Q: What does r2SCAN ΔSCF on r2SCAN+rVV10 geometries give for a C atom (in C8H13Pt; bonded to 3 H and Pt, and to 2 Ta of the surface) of reacted Pt(MeCp)Me3 (split into C8H13Pt (on Ta) and CH3 (on Ta)) on clean Ta(110) (coverage = 0.81/nm2) (remark: not checked against measurements; other products may be lower)?
A: The C 1s BE shift (adsorbate-free surface WF added, ref. C bonded to 3 H and Pt in MeCpPtMe3 gas) is -0.39 eV, the initial-state part of the C 1s shift (relative to C bonded to 3 H and Pt in gaseous Pt(MeCp)Me3, after adding the adsorbate-free surface's work function) is 2.41 eV and the final-state (screening) part of the C 1s shift (relative to C bonded to 3 H and Pt in gaseous Pt(MeCp)Me3, after adding the adsorbate-free surface's work function) is -2.80 eV.

Task: estimate the RPBE ΔSCF on r2SCAN+rVV10 geometries result for a C atom (bonded to 3 H and Si; one of 2 alike) of intact adsorbed SiMe2(NMe2)2 on bare Cu(100) (coverage 0.99 per nm²) (remark: not checked against measurements; the hole is probably overscreened in this small cell).
Answer: work-function-corrected C 1s BE shift (adsorbate-free surface Φ added) relative to C bonded to 3 H and Si in gas-phase Me2Si(NMe2)2 -0.32 eV

Q: What does PBEsol ΔSCF on r2SCAN+rVV10 geometries give for a C atom (bonded to 3 H and C; one of 2 alike) of intact adsorbed acetylacetone (enol) on wurtzite ZnO(10-10) face after fluorination to 11.9 F atoms per nm² (coverage = 0.75/nm2) (remark: not checked against measurements; the surface is metastable, as it has a lower form; at best metastable, as a reacted form is lower; a bond of the surface opens)?
A: The C 1s chemical shift relative to C bonded to 3 H and C in gas-phase Hacac, mean of 2 such atoms is 0.29 eV.

Q: What does PBEsol ΔSCF on r2SCAN+rVV10 geometries give for a C atom (in CH3O3Zn; bonded to 3 H and O) of the adsorbed product of the step O-ZnMe* + O3 → O-Zn(OOOMe)* (earlier: ZnMe2 binds at O-H and loses Me as CH4) on OH-terminated α-cristobalite SiO2(101) bearing 4.9 single Si–OH groups per square nanometer (coverage = 0.61/nm2) (remark: not checked against measurements; the product may have lower forms)?
A: The core-level C 1s binding-energy shift (relative to C bonded to 3 H and Zn in gaseous ZnMe2) is 2.71 eV.